DFT results

low-cristobalite SiO2(101) carrying 4.9 single (Q³) SiOH groups per 100 Å², reaction O-AlMe2* + H2 → O-AlHMe* + CH4 (co-reactant's ligand exchange; following O-H* + AlMe3 → O-AlMe2* + CH4; the grafted Al is bonded to one O and one OH of the surface), 1.63 nm² cell
functional: transition-state theory on RPBE//r2SCAN+rVV10
remark: r2SCAN+rVV10 missed its lab check on barriers
log10 of the gas-surface reaction rate per available site (s⁻¹) at a reactant partial pressure of 1 Torr and 100 °C: -17.8
log10 of the gas-surface reaction rate per available site (s⁻¹) at a reactant partial pressure of 1 Torr and 200 °C: -13.0
log10 of the gas-surface reaction rate per available site (s⁻¹) at a reactant partial pressure of 1 Torr and 300 °C: -9.9
log10 of the gas-surface reaction rate per available site (s⁻¹) at a reactant partial pressure of 1 Torr and 400 °C: -7.7